First-principles data

AgYS₂, thin (001)-oriented layer, thickness: approx. 12 Å, indexing: ordered cell, substitution: Se for outermost S by HSE06 → calculated band gap 2.74 eV
Ca₂NBr in #166, (11-20) surface, slab thickness = 7.3 Å by HSE06@PBE → calculated band gap 2.09 eV